{"compound": "FePt2Hg", "space_group": "P4/mmm", "method": "DFT-HSE06", "calculated energy band gap [eV]": 0.00}
{"compound": "silver platinum gallium germanide (Ag4Pt2GaGe)", "space_group": "P-6m2", "system": "fixed Mg4Pt2GaGe cell", "method": "DFT-PBEsol", "calculated energy band gap [eV]": 0.00}